{"formula": "amorphous InGaZnO4 of low density (4.75 g/cm³)", "case": "Zn atom (bonded to 4 O; 3.06 Å from the defect) at an O vacancy holding one H (charge -1; as H on metal; the missing O was bonded to 1 In, 1 Ga and 1 Zn; nearest metals In at 2.0 Å, Zn at 2.0 Å, Ga at 2.0 Å, Ga at 3.0 Å and Zn at 3.7 Å)", "xc": "HSE06 on r²SCAN geometries", "remark": "such values missed their lab check; a learned potential made the glass; it may ionize in a larger cell; metals trap two of the electrons, and in HSE06 such forms are almost never as stable as charge +1", "⁶⁷Zn quadrupole coupling C_Q (eQV_zz/h) [MHz]": 29.1}
{"formula": "amorphous ternary oxide containing indium and zinc in a mole ratio of 1 to 1", "case": "O atom (bonded to 4 In; 3.04 Å from the defect) at an O vacancy (charge +2; the missing O was bonded to 3 In and 2 Zn; nearest metals In at 2.0 Å, In at 2.4 Å, Zn at 2.5 Å, Zn at 2.7 Å and In at 2.7 Å)", "xc": "r²SCAN", "remark": "not checked against measurements; a learned potential made the glass; without the cell's charged background, about 0.2 eV higher per unit of positive charge; with the core hole its sign may differ", "initial-state oxygen 1s core-electron binding energy minus its mean value in the film without defects [eV]": 0.39, "initial-state O 1s core-level binding energy shift relative to the same atom in the defect-free structure [eV]": -0.01}
{"formula": "gas-phase electron-impact dissociative ionization Ru(CO)3(PF3) + e⁻ → PF3⁺ + Ru(CO)3 + 2e⁻", "xc": "B2GP-PLYP-D3(BJ)//ωB97X-D3(BJ)", "remark": "not checked against measurements", "0 K thermochemical threshold energy [eV]": 13.07}
{"formula": "the gas-phase reaction InMe2(NMe2) → InHMe2 + MeN=CH2", "xc": "r²SCAN-D4//PBE0-D3(BJ)", "remark": "not checked against measurements", "one-step enthalpy of the transition state relative to the reactants at 298 K [kJ mol⁻¹]": 126.7}
{"formula": "CH2(ads) on Si-terminated TiSi2(111), C54 phase", "xc": "optB88-vdW//rev-vdW-DF2", "remark": "the same calculation in rev-vdW-DF2 missed its lab check", "E_f (vs. CH4(g), H2(g)) [eV]": 0.89}
{"formula": "gas-phase reaction N(CH3)3 → N(CH3)2 + CH3", "xc": "a collision-limit estimate on ωB97M(2)//PBE0-D3(BJ) with Lindemann falloff", "remark": "not checked against measurements", "log k upper limit (base 10, k in s⁻¹) at 300 °C and 100 Pa N2": -10.7}
{"formula": "one zinc atom on an unsupported, defect-free monolayer of 1T-PtSe2", "xc": "RPBE on r²SCAN+rVV10 geometries", "remark": "not checked against measurements", "Eb for penetration through the sheet, from the most stable site [eV]": 2.28}
{"formula": "a-Si3N4 with 4.3 NH2/nm² and 4.3 NH/nm²", "case": "(cyclopentadienyl)tris(dimethylamido)hafnium adsorbed on a full inhibitor layer of CF3COOH (bound by CF3COOH + NH2* → C2O2F3* + NH3; 3.4 per nm²), A = 1.16 nm², P = 10 Pa", "xc": "transition-state theory on rev-vdW-DF2//r²SCAN+rVV10", "remark": "not checked against measurements; one patch of a glass that a learned potential made; the slab has a lower form; with estimated vibrations", "log10(equilibrium coverage) of the molecularly adsorbed species at 250 °C, as a fraction of sites and with reactions neglected": -10.5}
{"formula": "gaseous RhCl(CO)2", "case": "at 10 Pa with 100 Pa N2 as the bath gas", "xc": "unimolecular rate theory on CCSD(T)//PBE0-D3(BJ)", "remark": "the same calculation in ωB97M-V missed its lab check on main-group rates; faster routes may be missing", "log10 of an upper bound on the summed rates of all one-step unimolecular decomposition channels in s⁻¹ at 100 °C": -10.8, "log10 of an upper bound on the summed rates of all one-step unimolecular decomposition channels in s⁻¹ at 200 °C": -4.6, "log10 of an upper bound on the summed rates of all one-step unimolecular decomposition channels in s⁻¹ at 300 °C": -0.5, "log10 of an upper bound on the summed rates of all one-step unimolecular decomposition channels in s⁻¹ at 400 °C": 2.3, "T(k_tot,upper = 0.01 s⁻¹) for one-step unimolecular decomposition [°C]": 260}
{"formula": "HCO coadsorbed with EtCp on Ru(0001) (EtCp preadsorbed at 1.9 nm⁻²)", "case": "lateral cell area: 1.59 nm²", "xc": "rev-vdW-DF2", "remark": "an adsorbed state may be short-lived", "nearest surface Ru distance from adsorbate C [Å]": 1.97, "nearest surface Ru distance from adsorbate O [Å]": 2.16, "length of the C–H bond in the adsorbed state [Å]": 1.12, "length of the C–O bond in the adsorbed state [Å]": 1.28}
{"formula": "the gas-phase dissociative ionization e⁻ + SiMe(OH) → SiMe + OH⁺ + 2 e⁻", "xc": "r²SCAN-D4//ωB97X-D3(BJ)", "remark": "not checked against measurements", "0 K thermochemical threshold energy [eV]": 18.08}
{"formula": "first transition state in the aqueous cleavage of the Si-O bond of SiF3-OSi(OH)3 (a cluster model of SiO2) by acid hydrolysis with H3O⁺", "case": "3 further explicit waters, etchant at 1 mol/L, associative path; at this point: Si-O forms", "xc": "ωB97M-V/SMD//B3LYP-D4", "Si–O(leaving group) Wiberg bond index": 0.73, "q_IAO(central Si) [e]": 2.09, "intrinsic atomic orbital (IAO) charge of the departing oxygen [e]": -1.02, "Wiberg bond index (WBI) for the incipient Si–O bond": 0.22}
{"formula": "Cl-terminated Si(111) with one Cl per top-layer Si atom", "case": "etch step H(g) → H (on its neighbour Si), with none of the surface's bonds parted (the first reaction of H• near the Si-Si back bond of (*Si)3SiCl), A = 1.15 nm² per surface cell", "xc": "transition-state theory on r²SCAN+rVV10", "remark": "this method missed its lab check on barriers; another bond may react more easily; semilocal DFT tends to lower or remove radicals' barriers; the saddle may be that of another motion", "log10 of the rate of passing over the activation barrier in s⁻¹ per available site, gas reactant at 1 Torr, 25 °C": 2.3, "log10 of the rate of passing over the activation barrier in s⁻¹ per available site, gas reactant at 1 Torr, 250 °C": 3.5, "log10 of the rate of passing over the activation barrier in s⁻¹ per available site, gas reactant at 1 Torr, 600 °C": 4.2}
{"formula": "rhombohedral YOF", "sg": "R-3m", "case": "interstitial As, with the pure elements as reservoirs", "xc": "HSE06", "remark": "a lower state may be missing; the guest may have taken a host atom's site; an unsure finite-size correction; not checked against measurements", "formation energy at the VBM for charge state +5 [eV]": -6.47}
{"formula": "SiO2 glass", "case": "one Cl2 molecule", "xc": "r²SCAN on r²SCAN+rVV10 geometries", "remark": "not checked against measurements; a learned potential made the glass", "E(host + gas) − E(host) − E(free gas) at the most stable site (median of 5 cells) [eV]": -0.20}
{"formula": "H adatom layer on the Al-terminated (001) face of the θ phase, CuAl2", "case": "lateral cell area: 1.46 nm²", "xc": "r²SCAN+rVV10//rev-vdW-DF2", "remark": "not checked against measurements; the surface itself rearranges", "ΔEf per adsorbate at 13.7 nm^-2 vs. H2(g), mean [eV]": -0.11, "ΔEf per adsorbate at 16.4 nm^-2 vs. H2(g), mean [eV]": -0.10, "ΔEf per adsorbate at 24.0 nm^-2 vs. H2(g), mean [eV]": -0.06}
{"formula": "(100) facet of HfN, Hf/N-terminated, with adsorbed CHC", "case": "lateral cell area: 1.03 nm²", "xc": "rev-vdW-DF2", "remark": "not checked against measurements; the surface itself rearranges; at best metastable in rev-vdW-DF2; the program warned about an electronic state", "mean reaction energy per adsorbate for forming the adlayer from CH4(g) and H2(g), at 11.7 nm⁻² [eV]": 3.93}
{"formula": "Ce-doped t-HfO2 (P42/nmc, 6.25% Ce on cation sites)", "case": "coherent with the (111) plane of the polar phase at +3% biaxial strain, in its own most stable orientation, one SQS supercell (Hf30Ce2O64)", "xc": "HSE06 on r²SCAN+rVV10 geometries", "remark": "the same calculation in r2SCAN+rVV10 missed its lab check; the tetragonal cell is distorted, and is tetragonal only on average", "energy relative to the polar orthorhombic Pca2_1 film [meV per formula unit]": 13.0}
{"formula": "an isolated pair of neutral Cl and Ga atoms", "case": "lowest electronic state found, head-on collision, by centre-of-mass energy", "xc": "scalar-relativistic ωB97M-V", "remark": "not checked against measurements", "minimum interatomic separation R_min in a collision at 1000 eV [Å]": 0.505, "minimum interatomic separation R_min in a collision at 3000 eV [Å]": 0.3345}
{"formula": "pristine tungsten (110) substrate", "case": "Cl atom (in ClSi; bonded to Si) of the adsorbed product of the step SiH2Cl2 → SiH2Cl* + Cl*, θ = 0.88 nm⁻²", "xc": "r²SCAN ΔSCF on r²SCAN+rVV10 geometries", "remark": "not checked against measurements; the product may have lower forms", "chemical shift of the chlorine 2p3/2 binding energy relative to chlorine bonded to silicon in SiH2Cl2 vapour, corrected by adding the work function of the adsorbate-free surface [eV]": -2.11, "Cl 2p3/2 initial-state shift vs. Si-bound Cl in SiH2Cl2(g), adsorbate-free surface work function added [eV]": 0.30, "Cl 2p3/2 BE shift due to final-state effects, referenced to Cl bound to Si in SiH2Cl2 vapor (WF of the adsorbate-free surface added to the BE) [eV]": -2.41}
{"formula": "amorphous indium gallium zinc oxide with an atomic ratio of In:Ga:Zn = 10:1:1", "case": "O atom (bonded to 3 In; 3.21 Å from the defect) at an O vacancy holding one H (charge +1; as H on metal; the missing O was bonded to 2 In and 1 Ga; nearest metals Ga at 2.0 Å, In at 2.4 Å, In at 2.7 Å, In at 3.1 Å and In at 3.3 Å)", "xc": "r²SCAN", "remark": "not checked against measurements; a learned potential made the glass; without the cell's charged background, about 0.2 eV higher per unit of positive charge; with the core hole its sign may differ", "initial-state oxygen 1s core-electron binding energy minus its mean value in the film without defects [eV]": -0.11, "initial-state O 1s core-level binding energy shift relative to the same atom in the defect-free structure [eV]": 0.11}
{"formula": "gas-phase electron-impact dissociative ionization NbF2Cl2 + e⁻ → Cl⁺ + NbF2Cl + 2e⁻", "xc": "ωB97M-V//ωB97X-D3(BJ)", "remark": "not checked against measurements", "0 K thermochemical threshold energy [eV]": 17.04}
{"formula": "the reaction SiF* + H* → HF* + Si* on Ir(211)", "xc": "optB88-vdW//rev-vdW-DF2", "remark": "not checked against measurements", "ΔE_rxn (species adsorbed separately) [eV]": 2.06}
{"formula": "*HCHO → *CH2 + *O on the Al/Co-terminated CoAl(110) facet", "xc": "harmonic transition-state theory on rev-vdW-DF2", "remark": "this method missed its lab check on barriers", "log10 of the rate constant of the forward reaction in s⁻¹ at 200 °C": 7.5, "log10 of the rate constant of the forward reaction in s⁻¹ at 300 °C": 8.5, "log10 of the rate constant of the forward reaction in s⁻¹ at 400 °C": 9.2, "lg(k_rev/s⁻¹) at 300 °C, site-normalised, unit coverages": 2.0, "log10 of the reactive sticking probability at 300 °C": 0.0}
{"formula": "[Co(C2H5O7P2)(H2O)4]⁻ anion in water", "case": "octahedral, quartet, ligand bound by 2 phosphoryl O, protonated at alcohol O and phosphoryl O; ligand, in any protonation state: 1-hydroxyethane-1,1-diphosphonate", "xc": "B3LYP-D4/C-PCM with no outer waters", "bond distance d(O–H) for the H with the most positive atomic charge [Å]": 0.971, "zero-point vibrational energy [kJ mol⁻¹]": 512.1, "cobalt coordination number (CN)": 6}
{"formula": "an isolated pair of neutral Mn and Mo atoms", "case": "lowest electronic state found, relative to the separate atoms", "xc": "scalar-relativistic ωB97M-V", "remark": "not checked against measurements", "interatomic potential at 0.25 Å [eV]": 10693.3, "interatomic potential at 0.3 Å [eV]": 7007.0, "interatomic potential at 0.35 Å [eV]": 4671.5, "interatomic potential at 0.4 Å [eV]": 3254.4, "interatomic potential at 0.45 Å [eV]": 2333.0, "interatomic potential at 0.5 Å [eV]": 1706.1}
{"formula": "Si2N2O glass", "case": "reaction Si-N + HBr → Si-Br + H-N of one molecule with one Si-N bond, for one typical Si–N bond of length 1.76 Å, Si bound to 1 O and 3 N, departing N bound to 3 Si, Si–N–Si angles of 134° and 139° to this bond", "xc": "r²SCAN+rVV10", "remark": "this method missed its lab check on reaction energies; a learned potential made the glass; the molecule splits at another bond first", "reaction energy relative to the gas-phase molecule and the pristine glass (negative = exothermic) [eV]": 1.97}
{"formula": "interstitial H in a non-crystalline In-Ga-Zn mixed oxide (In:Ga:Zn = 5:1:3 by moles of metal)", "case": "averaged over sites", "xc": "HSE06 + transition-state theory with r²SCAN prefactors", "remark": "a learned potential made the glass; not checked against measurements; only 4 of 24 sites gave a value; in r2SCAN it would probably ionise first at some sites; a larger cell would probably lower r2SCAN's barrier at most sites", "log10 hopping rate [s⁻¹], metal-bound H to OH, lowest-Ea hop, charge state -1, 100 °C": 1.4, "log10 hopping rate [s⁻¹], metal-bound H to OH, lowest-Ea hop, charge state -1, 250 °C": 4.7, "log10 hopping rate [s⁻¹], metal-bound H to OH, lowest-Ea hop, charge state -1, 400 °C": 6.6}
{"formula": "a-Al2O3 with OH coverage of 7.2 nm⁻²", "case": "Al atom (bonded to C and 2 Cl, and to O of the surface) of intact adsorbed AlMeCl2, θ = 0.90 nm⁻²", "xc": "PBEsol ΔSCF on r²SCAN+rVV10 geometries", "remark": "not checked against measurements; one small patch, and a learned potential made the glass; the surface is metastable, as it has a lower form", "core-level Al 2p3/2 binding-energy shift (relative to Al bonded to C and 2 Cl in gaseous AlMeCl2) [eV]": -2.04}
{"formula": "H interstitial near the Si(001) interface with Si4O5N2", "case": "1.9 Å from interface 2 in a-Si4O5N2, bonded to 1 N for q = +1 and to 1 Si for q = -1", "xc": "TASK", "remark": "one site in one model; its depth differs with its charge; the same calculation in HSE06 missed its lab check", "effective correlation energy U_eff at charge state 0 [eV]": -0.27}
{"formula": "displacement of 2 H2O from [Cu(H2O)6]²⁺(aq) by C2H4NO2⁻(aq) to form [Cu(C2H4NO2)(H2O)4]⁺(aq)", "case": "ligand, in any protonation state: glycinate", "xc": "PBE0-D3(BJ)/SMD//B3LYP-D4 with no outer waters", "remark": "the same calculation in ωB97M-V/SMD missed its lab check; the method's mean absolute error on like measurements is 8.8 log units", "log K for binding at 25 °C": 19.3}
{"formula": "Al3O3N glass", "case": "reaction Al-O + H2O → Al-OH + H-O of one molecule with one Al-O bond, attack on Al bonded to 4 O and 1 N, at one 1.85 Å bond chosen for a low-energy TS, the leaving O linking 3 Al with angles of 132° and 139° to that bond", "xc": "PBE0-D3(BJ) on r²SCAN+rVV10 geometries", "remark": "barely checked against measurements; a learned potential made the glass; other bonds change too; probably about 0.2 eV too low, to judge by coupled cluster on molecules; the search is unsure in glasses with a metal; includes the molecule's move from another atom, where it may react more easily; a higher saddle may lie on the way", "E_act with respect to the molecule's most favorable state next to the bond [eV]": 0.16}